Computed values

Compound & Case & Functional & Remark & Result \\
\hline
tetragonal WSi2(001)/trigonal SrSb2O6(10-12) stack & - & r2SCAN+rVV10 & - & shortest interatomic distance across the interface 1.64 angstrom; potential step due to the interface dipole 0.14 eV \\
Fe(110) on TiC(110) (rock salt structure) & - & r2SCAN+rVV10 & - & film–substrate separation 1.58 angstrom \\
monolayer SnSe2 in contact with TiN(110) & - & r2SCAN+rVV10 with HSE06 band edges & the sheet didn't stay whole; this method failed a lab check: a barrier's change between two contacts, against spectra & n-SBH 0.003 eV; p-SBH 1.432 eV \\
P6/mmm NdGa2(0001) on Pca21 ZrO2(100) & - & r2SCAN+rVV10 & - & shortest interatomic distance across the interface 2.24 angstrom; potential step due to the interface dipole -0.39 eV \\
cubic YP(100)/perovskite YScO3(001) stack & - & r2SCAN+rVV10 & this method failed a lab check: work of separation & work of separation 1.24 J/m^2 \\
interstitial Cl at the SiO2/Si0.5Ge0.5(001) interface & 2D concentration of 1.62×10¹⁴ atoms per cm² & DFT-r2SCAN & a nearly equal site gives another shift; energies inside the insulator are largely the cost of charging the slab; an idealized interface; this method failed its lab check & interstitial energy in the Si0.5Ge0.5 interior with respect to the main interface site 2.39 eV; E_rel of the interface interstitial vs. the main interface site 0.00 eV; interstitial energy in the SiO2 interior with respect to the main interface site 1.28 eV \\
monolayer GaS on TiN(110) & - & r2SCAN+rVV10 & the sheet didn't stay whole & unrelaxed W_sep 1.758 J/m^2; vertical separation d_z at the interface 2.358 angstrom; contact work function 3.096 eV; vacuum level shift on adding the 2D layer 1.459 eV \\
Ge2Sc2O7/4H-SiC interface & - & r2SCAN with hybrid band edges & a learned potential made the glass; this method failed a lab check: barrier for electrons & conduction-band edge of Ge2Sc2O7 above that of 4H-SiC 0.291 eV \\